We ran r2SCAN meta-GGA on the (123) face of Mn5Co6Ga [Immm] and found that its workfunction is 4.43 eV.